DFT results

Calculations on BaScP (P4/nmm, tetragonal) with r²SCAN+rVV10 yield a spontaneous magnetization of 0.012 T and a spin polarisation P(E<sub>F</sub>) of 19 %.

Calculations on CsMn2O4 (Pmmn) with r²SCAN+U yield a spontaneous magnetization of 0.77 T.

Calculations on Fe<sub>2</sub>Ni<sub>5</sub>Zn (I4/mmm, tetragonal) with DFT-r2SCAN yield a spontaneous magnetization of 1.09 T and a spin polarisation P(E<sub>F</sub>) of -43 %.

With DFT-r2SCAN, we obtain for Pu2Rh3Ga (R-3m) a spontaneous magnetization of 1.11 T and a spin polarisation P(E<sub>F</sub>) of 57 %.

With DFT-r2SCAN, we obtain for TiV<sub>14</sub>W (Cmmm, orthorhombic) a spontaneous magnetization of 0.073 T and a spin polarisation P(E<sub>F</sub>) of 5 %.

Calculations on Ba<sub>3</sub>Sc<sub>2</sub>NpO<sub>9</sub> (P-3m1, trigonal) with r²SCAN+U yield a spontaneous magnetization of 0.052 T.

With DFT-r2SCAN, we obtain for FeNi<sub>14</sub>Ir (Amm2, orthorhombic) a spontaneous magnetization of 0.93 T and a spin polarisation P(E<sub>F</sub>) of -70 %.

Calculations on Y2Co2Ga (Immm) with DFT-r2SCAN yield a spontaneous magnetization of 0.29 T and a spin polarisation P(E<sub>F</sub>) of 21 %.